Q: What does r²SCAN give for zinc-blende AlAs in F-43m?
A: The highest phonon frequency as q → 0 including the nonanalytic term is 399 cm^-1 and the zone-center LO phonon frequency is 399 cm^-1.
When it is measured, the zone-centre LO phonon is 402 cm⁻¹ (zincblende).

Q: What does revPBE give for tetragonal Ca<sub>12</sub>Al<sub>14</sub>O<sub>33</sub> in I-4, no. 82?
A: The highest phonon frequency as q → 0 including the nonanalytic term is 877 cm^-1.

Q: What does revPBE give for Nb<sub>2</sub>CAs MAX phase (remark: the same as without the splitting, since it is a metal in revPBE)?
A: The highest phonon frequency as q → 0 including the nonanalytic term is 592 cm^-1.

Q: What does revPBE+D3 give for rock-salt LaS (remark: the same as without the splitting, since it is a metal in revPBE+D3)?
A: The highest phonon frequency as q → 0 including the nonanalytic term is 273 cm^-1.